Simulation summary

GGA-PBEsol gives GaAl4N2As3 (space group R3m) (-0.75% biaxial strain in the (0001) plane) an electronic density of states near the Fermi level (within about 0.2 eV) of 0.088 states/eV per atom, an E(ε) − E(0) of 1.117 meV/atom and an average in-plane normal stress (+ tensile, − compressive) of -1.312 GPa.

vdW-DF-cx gives Rh2Ru (space group Immm) (in the Rh2Ni lattice) an electronic density of states near the Fermi level (within about 0.2 eV) of 0.877 states/eV per atom and a Fermi velocity averaged over the Fermi surface of 5.210 10⁵ m/s.

GGA-PBEsol predicts that CaAuZn3 (space group I4mm) has an electronic density of states near the Fermi level (within about 0.2 eV) of 0.452 states/eV per atom, a direction-averaged Drude plasma frequency of 6.587 eV, an intraband plasma energy for polarisation parallel to the basal plane of 6.824 eV, a Drude plasma energy ħω_p along the c axis of 6.085 eV, a bulk resistivity × MFP, directional mean of 9.893 10⁻¹⁶ Ω m² and a basal-plane resistivity scaling figure of merit (ρ0λ) of 8.958 10⁻¹⁶ Ω m².

GGA-PBEsol gives MgLaCu2 (space group Fm-3m) (+3.6% (111) biaxial strain) an electronic density of states near the Fermi level (within about 0.2 eV) of 0.738 states/eV per atom, a Fermi velocity averaged over the Fermi surface of 4.082 10⁵ m/s and an average in-plane normal stress (+ tensile, − compressive) of 3.037 GPa.

HISS predicts that Sr2ScAlO6 (space group Fm-3m) has an electronic density of states near the Fermi level (within about 0.2 eV) of 0.485 states/eV per atom.

MS0 gives Ni2In3 (space group P-3m1) (-1% biaxial strain in the (11-20) plane) an electronic density of states near the Fermi level (within about 0.2 eV) of 0.321 states/eV per atom.

r²SCAN+SOC predicts that RhIrCu4 (space group P4/mmm) has an electronic density of states near the Fermi level (within about 0.2 eV) of 0.836 states/eV per atom.

r²SCAN gives PdGa (space group Pm-3m) an electronic density of states near the Fermi level (within about 0.2 eV) of 0.329 states/eV per atom and a Fermi velocity averaged over the Fermi surface of 9.207 10⁵ m/s.

HSE12 gives Ti5Rh3 (space group Im-3m) an electronic density of states near the Fermi level (within about 0.2 eV) of 0.847 states/eV per atom.

r²SCAN gives Ni6GeAs (space group P4/mmm) an electronic density of states near the Fermi level (within about 0.2 eV) of 0.608 states/eV per atom.

GGA-PBEsol predicts that Hg3SnSeTe3 (space group P4/mmm) (in the Pb3SnSeTe3 lattice) has an electronic density of states near the Fermi level (within about 0.2 eV) of 0.560 states/eV per atom.

GGA-PBEsol predicts that W2InSi3 (space group P4mm) has an electronic density of states near the Fermi level (within about 0.2 eV) of 0.384 states/eV per atom, an isotropic shear modulus μ (Hill approximation) of 125.4 GPa, a polycrystalline Young's modulus (Hill) of 305.9 GPa, a second-order elastic constant C11 of 297.6 GPa, a second-order elastic constant C12 of 167.6 GPa and a second-order elastic constant C13 of 108.3 GPa.